Nb6LiCl19 (Pmma) by r2SCAN+rVV10 → hole DOS mass m_dh 4.6 m0, N_V (300 K) 2.5e+20 per cm³, VB1–VB2 splitting 0.00 eV
CuCo3Pd2Se8 (R3m) by r2SCAN → copper electric field gradient (V_zz) -0.86 ×10²¹ V/m², Cu quadrupolar asymmetry parameter η_Q 0.00, magnitude of C_Q(Cu) 4.55 MHz, frequency of the uppermost Cu NQR line 2.28 MHz, cobalt electric field gradient (V_zz) -2.24 ×10²¹ V/m², Co quadrupolar asymmetry parameter η_Q 0.34
Ni15Fe4Sb (P4/mmm) by r2SCAN → DOS(E_F) 0.58 per eV per atom
Sc2MnFe3 (P63/mmc) by r2SCAN → mean Bader basin volume V_Bader of Sc 11.3 Å³, mean Bader basin volume V_Bader of Mn 16.1 Å³, mean Bader basin volume V_Bader of Fe 17.0 Å³
FeVTi2 (P4/mmm) by r2SCAN → magnitude of C_Q(V) 4.94 MHz, frequency of the uppermost V NQR line 1.06 MHz, iron electric field gradient (V_zz) -3.32 ×10²¹ V/m², Fe quadrupolar asymmetry parameter η_Q 0.00
Sn2InMg (Cmcm) by r2SCAN → hyperbolic window width 0.00 eV, avg. Im ε_inter for λ from 800 to 2500 nm 62
ZrTa2Tc3 (P4/mmm) by r2SCAN → Ta–Tc nearest-neighbor distance 2.73 Å, Zr–Tc nearest-neighbor distance 2.83 Å
SnIrNiSc (F-43m) by r2SCAN → N_3d(E_F) of Sc in states/(eV·Sc atom) 0.25, N_3d(E_F) of Ni in states/(eV·Ni atom) 0.70, N_5d(E_F) of Ir in states/(eV·Ir atom) 0.46, N_5s(E_F) of Sn in states/(eV·Sn atom) 0.038, N_5p(E_F) of Sn in states/(eV·Sn atom) 0.22
Al2RuMn (P4/mmm) by r2SCAN → mean Bader basin volume V_Bader of Mn 15.5 Å³, mean Bader basin volume V_Bader of Ru 24.1 Å³, mean Bader basin volume V_Bader of Al 7.5 Å³
Ag2CoSc8 (C2/m) by r2SCAN → 3d-projected electron count per Sc site in the occupied bands 1.9, occupied Sc 3d band center relative to the Fermi level -1.20 eV, 3d-projected electron count per Co site in the occupied bands 7.9, occupied Co 3d band center relative to the Fermi level -2.09 eV, 4d-projected electron count per Ag site in the occupied bands 9.7, occupied Ag 4d band center relative to the Fermi level -5.44 eV
AmCs2O2Cl4 (C2/m) by r2SCAN+rVV10 → J_s 0.14 T
AlRhZr (P-62m) by r2SCAN → mean Bader basin volume V_Bader of Zr 14.1 Å³, mean Bader basin volume V_Bader of Rh 27.3 Å³, mean Bader basin volume V_Bader of Al 10.0 Å³
Al3Ca8 (P-1) by r2SCAN → shear modulus of elasticity 20.0 GPa, elastic modulus 48.4 GPa, Poisson's ratio 0.21, theoretical density 1.89 g/cm3, bulk modulus (K) 27.9 GPa, A_U 0.17
Fe14VSi (Cmmm) by r2SCAN → first-neighbor distance r(Fe–Fe) 2.46 Å, Fe–Si nearest-neighbor distance 2.48 Å, V–Fe nearest-neighbor distance 2.48 Å
Mg2SnSe4 (Pnma) by r2SCAN+rVV10 → B/G ratio 2.01, longitudinal elastic wave velocity (v_l) 4.17 km s⁻¹, transverse elastic wave velocity v_t 2.28 km s⁻¹, v_m 2.54 km s⁻¹, characteristic Debye temperature Θ 259 K, minimum lattice contribution to the thermal conductivity 0.57 W/mK
CuPdHf (P4/nmm) by r2SCAN → wavelength of the reflectance dip 740 nm, reflectance at the dip minimum 41 %